Calculated properties

CH$_3$NH$_2$(ads) → CH$_3$NH(ads) + H(ads) on TiN(100) with mixed N/Ti termination | harmonic transition-state theory on r²SCAN+rVV10//rev-vdW-DF2 (remark: the same calculation in rev-vdW-DF2 missed its lab check on barriers) | base-10 logarithm of the forward reaction rate constant in s⁻¹ at 200 °C 3.1 | base-10 logarithm of the forward reaction rate constant in s⁻¹ at 300 °C 4.8 | base-10 logarithm of the forward reaction rate constant in s⁻¹ at 400 °C 6.0 | log10(k$_{rev}$/s⁻¹) at 300 °C, per site at unit coverages 7.2 | log10 of the reaction probability per incident gas molecule at 300 °C -2.7
the reaction SiHN(CH3)2* → N(CH3)2* + SiH* on Ru/Si-terminated CsCl-type RuSi(110) | harmonic transition-state theory on optB88-vdW//rev-vdW-DF2 (remark: the same calculation in rev-vdW-DF2 missed its lab check on barriers) | base-10 logarithm of the forward reaction rate constant in s⁻¹ at 200 °C 2.5 | base-10 logarithm of the forward reaction rate constant in s⁻¹ at 300 °C 4.4 | base-10 logarithm of the forward reaction rate constant in s⁻¹ at 400 °C 5.7 | log10(k$_{rev}$/s⁻¹) at 300 °C, per site at unit coverages 12.2
CH$_3$N(CH$_2$)CHCHN(CH$_2$)CH$_3$* ⟶ CH$_3$N(CH$_2$)CHCHN(CH$_2$)CH$_2$* + H* at the Ni-terminated (100) facet of δ-phase Ni$_2$Si (lattice constants b < a < c) | harmonic transition-state theory on rev-vdW-DF2 (remark: this method missed its lab check on barriers) | base-10 logarithm of the forward reaction rate constant in s⁻¹ at 200 °C 2.5 | base-10 logarithm of the forward reaction rate constant in s⁻¹ at 300 °C 4.3 | base-10 logarithm of the forward reaction rate constant in s⁻¹ at 400 °C 5.6 | log10(k$_{rev}$/s⁻¹) at 300 °C, per site at unit coverages 8.2
the reaction CH3C(CH2)CH3* → CH3C(CH2)CH2* + H* on Al-terminated RuAl(100) precovered with 1.9 tmm per nm², 1.07 nm² cell, tmm: trimethylenemethane | harmonic transition-state theory on r²SCAN+rVV10//rev-vdW-DF2 (remark: the same calculation in rev-vdW-DF2 missed its lab check on clean surfaces' barriers) | base-10 logarithm of the forward reaction rate constant in s⁻¹ at 200 °C 2.6 | base-10 logarithm of the forward reaction rate constant in s⁻¹ at 300 °C 4.4 | base-10 logarithm of the forward reaction rate constant in s⁻¹ at 400 °C 5.7 | log10(k$_{rev}$/s⁻¹) at 300 °C, per site at unit coverages 0.4